{"compound": "pristine TiN(100) against an amorphous SiO2 surface carrying 4.1 OH groups per nm²", "system": "initial uptake of (2,4-dimethylpentadienyl)(ethylcyclopentadienyl)ruthenium after the inhibitor pyridine (100 Pa; a full layer wherever it stays), precursor pressure at the surface 10 Pa", "method": "transition-state theory on optB88-vdW//r²SCAN+rVV10 (no better than guessing on published processes)", "remark": "r2SCAN+rVV10 missed its lab check on sticking probabilities; first steps on ideal surfaces, not a film's selectivity; one patch of a glass that a learned potential made; the limits are for a further step that takes 1 s or no time; the slab has a lower form; this approach missed its lab check on selectivity; uptake on SiO2 is rough; uptake on TiN(100) may be too low", "lower limit of log10 of the uptake rate on TiN(100) over that on SiO2 (150 °C)": -84.2, "upper limit of log10 of the uptake rate on TiN(100) over that on SiO2 (150 °C)": -79.9}